First-principles data

Calculations on the reaction O-[C6H11]* + MoO2Cl2 → O-MoOCl2(O[C6H11])* at a full inhibitor layer of 3-hexyne (bound by hexyne + H* → C6H11*; 2.7 per nm²) on amorphous WO3, OH coverage 4.1 nm⁻² (native WOx model) (1.46 nm² cell, gas at 10 Pa) with transition-state theory on rev-vdW-DF2//r²SCAN+rVV10 (remark: not checked against measurements; a surface atom is drawn up, over an unknown barrier; from a constrained structure, not a true saddle; its electronic state is in doubt; one patch of a glass that a learned potential made; the product can fall back, so it assumes a further step that takes 1 s; with estimated vibrations) yield a log10(net TOF / s⁻¹) at 250 °C, without competing reactions of -23.9, a log10(net TOF / s⁻¹) at 400 °C, without competing reactions of -20.3 and a log10(net TOF / s⁻¹) at 550 °C, without competing reactions of -19.1.